Simulation summary

palladium diphosphide (space group C2/c), point defect V_Pd by r2SCAN with HSE06 band edges (remark: further charges may be stable) => no. of unpaired e⁻ (charge 0) 0.00, no. of unpaired e⁻ (charge -1) 1, no. of unpaired e⁻ (charge -2) 0.00
sodium hexafluoroantimonate (110) (space group Fm-3m), top layer 2 F, then NaSbF2 by r²SCAN => surface energy σ 0.21 J/m²
AgSnO(PO4) (space group C2/c), point defect Ag_i by DD-RSH-CAM (remark: further charges may be stable) => trap level E_t − E_v (+1/0) 4.92 eV, trap depth E_c − E_t (+1/0) 0.18 eV
LaH2I (space group R-3m) by r2SCAN+rVV10 => calculated band gap energy E_g of the free-standing monolayer 2.57 eV, calculated minimum vertical band gap of the free-standing layer 3.00 eV, calculated single-layer band gap including spin-orbit interaction 2.57 eV